DFT results

According to WC, the (101) face of tetragonal Ru2PtGa3 (P4/mmm) (8.6 Å film) has an average DOS within approximately ±0.2 eV of the Fermi level of 0.570 states/eV per atom.